Computed values

compound  symmetry  case  theory  remark  result  experiment
Pb₂CaS₃  P-3m1, #164  -  PBEsol  -  bulk modulus 61 GPa  -
Ti2InGa  P4/mmm  on the lattice of Ti2InAl  rVV10  -  average DOS within approximately ±0.2 eV of the Fermi level 0.769 states/eV per atom; Fermi-surface average of vF 3.231 10⁵ m/s  -
Zn₄NiAu  P4/mmm, #123  constrained to the Pt₄NiAu lattice  PBEsol+SOC  -  average DOS within approximately ±0.2 eV of the Fermi level 0.380 states/eV per atom  -
FeGa  Pm-3m, #221  -  HSE06  -  total magnetic moment per atom 1.4 μ_B/atom  -
ordered Mg₀.₅Cd₀.₅Cu  Fm-3m, #225  -  PBEsol  -  bulk modulus 95 GPa  -
LaAgSb  I4₁md, #109  -  MACE-MPA-0 (machine-learned potential)  without LO-TO splitting  ω_max(Γ) 178 cm^-1  -
Sn5Ge4C3  P3m1  -  PET-OMAD-S (machine-learned potential)  -  average volume per atom 20 Å³ per atom  -
SrCaLa₄C₂Sn₂  I4/mmm, #139  -  HSE06  -  average DOS within approximately ±0.4 eV of the Fermi level 0.179 states/eV per atom; GH 46.56 GPa; Young's modulus (Voigt–Reuss–Hill average) 110.5 GPa; highest phonon frequency at q = 0 for the cell used in the calculation 432.2 cm^-1; Poisson's ratio (Hill) 0.187; longitudinal wave velocity of the polycrystalline aggregate 4.659 km/s  -
Y₄ZnGe₃  P4/mmm, #123  -  LDA (VWN)  -  average DOS within approximately ±0.2 eV of the Fermi level 0.778 states/eV per atom  -
Fr2CaCl4  I4/mmm  -  PET-MAD-S 1.6 (machine-learned potential)  -  elastic tensor component C11 43.21 GPa; elastic tensor component C12 0.01 GPa; elastic tensor component C13 4.16 GPa; elastic tensor component C33 24.96 GPa; elastic tensor component C44 -1.61 GPa  -
In5N2PSb2  Cm  -  HSE03  -  calculated band gap 0.0 eV  -
ZrO₂ (zirconium dioxide)  P4₂/nmc, #137  at 5 GPa  r2SCAN  -  GH 90.37 GPa; Young's modulus (Voigt–Reuss–Hill average) 237.7 GPa; elastic tensor component C11 410.5 GPa; elastic tensor component C12 245.2 GPa; elastic tensor component C13 79.83 GPa  ZrO2 (P42/nmc) at ambient pressure: Young's modulus 200 GPa (TZP ceramic); ZrO2 (monoclinic, P21/c) at ambient pressure: shear modulus 96.3 GPa (polycrystal, 298 K)
LaAlIn₂O₆  R-3, #148  -  r2SCAN+D3(BJ)-ATM  -  ε(0) 13  -
Ra₂SrBr₆  P-62m, #189  -  WC  -  calculated band gap 3.5 eV  -
Ba₃In₂As₄  C2/c, #15  -  r2SCAN  doubtful  average high-frequency dielectric constant 9.351; direction-averaged n(0) 3.058  -
CsRbKSb  F-43m  -  PET-OMat-S+D3(BJ) (machine-learned potential)  -  GH 8.28 GPa; Young's modulus (Voigt–Reuss–Hill average) 20.77 GPa; elastic tensor component C11 20.80 GPa; elastic tensor component C12 10.67 GPa; elastic tensor component C44 11.52 GPa; Poisson's ratio (Hill) 0.254  -
Ti4ZnCoN2  Amm2  -  PBEsol  -  longest Ti bond length in the first coordination shell 2.085 Å  -
TaVIr2O8  Immm  -  r2SCAN  -  average volume per atom 11 Å³ per atom  -
CaPb2SnTe4  P4/mmm  on the lattice of SrPb2SnTe4  evGW0@PBEsol  -  calculated Eg (direct) 0.866 eV  -
Ag2CuSbS4  I-4  on the lattice of Ag2CuAsS4  HSE12  -  calculated Eg (direct) 1.562 eV  -
HfPdAgSn  F-43m, #216  -  PBEsol+DMFT  -  highest long-lived on-site d-electron moment in the paramagnetic (PM) phase 0.008 μB; maximum instantaneous local moment of a d shell 0.733 μB; effective mass enhancement 1.004  -
Ba₃SrTaNbSe₉  P3m1, #156  -  HSE06  -  calculated Eg (direct) 0.748 eV  -
TaW  Cmmm, #65  -  PET-OMAD-S (machine-learned potential)  -  average volume per atom 17 Å³ per atom  -
TlAuI₂  C2/m, #12  -  PBEsol  -  reciprocal of the direction-averaged inverse hole effective mass 0.483 m_0; GH 4.30 GPa; Young's modulus (Voigt–Reuss–Hill average) 11.33 GPa; Poisson's ratio (Hill) 0.318; longitudinal wave velocity of the polycrystalline aggregate 1.518 km/s  -